Calculated properties

Crystal & Space group & Case & Functional & Transition level above valence band (+4/+3) [eV] & Transition level below conduction band (+4/+3) [eV] \\
\hline
brookite TiO2 & Pbca & Ti vacancy & hybrid DFT (HSE06) & 0.94 & 2.93 \\